Simulation summary

compound	symmetry	system	theory	remark	result
splitting of adsorbed H$_2$ into 2 adsorbed hydrogen atoms on the ruthenium (0001) surface carrying 5.9 C$_2$H$_5$ species per square nanometer	-	simulation cell of 1.02 nm² in the surface plane	optB88-vdW//rev-vdW-DF2	the same calculation in rev-vdW-DF2 missed its lab check on clean surfaces' barriers; a stray imaginary mode, so a lower structure may lie near; an adsorbed state may be short-lived; getting through the layer probably has a higher barrier; no saddle, as the path falls straight to the products	activation energy along the proposed path, from the adsorbed reactant 0.05 eV
aluminum nitride (AlN)	P6$_3$mc	wurtzite, [0001] tension under constant 2 GPa hydrostatic tensile stress, other stress components relaxed, stress and strain relative to the hydrostatic state	r2SCAN	on a k-mesh that may miss the band edges	calculated band-gap energy at 12.5% tensile elongation 3.42 eV; calculated band-gap energy at 15% tensile elongation 3.13 eV; calculated band-gap energy at 16.2% tensile elongation 3.01 eV; calculated band-gap energy at 17.5% tensile elongation 2.91 eV